1. interstitial O at the asymmetric 52.2° grain boundary (3 -4 0)/(2 -11 10) (Σ75) in CsCl-type NiAl, site ranked 100 of 141 from the most stable by a learned potential, 0.81 solute atoms per nm²: GGA-PBEsol (remark: not checked against measurements; counted from an added atom in the bulk, though it's lower there on a host's site; may depend on the cell's size) segregation energy from an interstitial site in bulk NiAl (negative if bound) -0.21 eV